DFT results

formula; symmetry; method; result
β-N₄Si₃; -; r2SCAN+SOC; "valence-band spin-splitting energy 0.00 meV; α (VB spin splitting) 0.00 eV Å; CB spin splitting 0.00 meV; spin-splitting coefficient αCB 0.00 eV Å"
C₁₆H₁₅NO; P1; r2SCAN+SOC; "valence-band spin-splitting energy 0.00 meV; CB spin splitting 0.00 meV"